1. TiVMoCo [P4mm], Fe substituting for Co, 1 in 8: r2SCAN+rVV10 (remark: doubtful) density of states N(E) averaged over approximately EF ± 0.4 eV 0.795 states/eV per atom, spin polarisation in the vicinity of the Fermi level 15.66 %, net spin magnetic moment per cell 4.733 μ_B, largest local spin magnetic moment μ_spin 1.844 μ_B